intermediate formed when GeH4 oxidatively adds to RhCl3 in the gas phase to afford RhH(GeH3)Cl3, singlet state, old and new bonds both present; ωB97X-D3(BJ); net charge of the first reactant fragment from Hirshfeld population analysis: -0.12 e